First-principles data

[r²SCAN] CaFe4Al8 in I4/mmm: mean Bader basin volume (Ca) = 12.6 Å³, mean Bader basin volume (Fe) = 20.2 Å³, mean Bader basin volume (Al) = 12.4 Å³
[r²SCAN] LaYAl in P6̄m2: mean Bader basin volume (La) = 28.0 Å³, mean Bader basin volume (Y) = 20.3 Å³, mean Bader basin volume (Al) = 37.9 Å³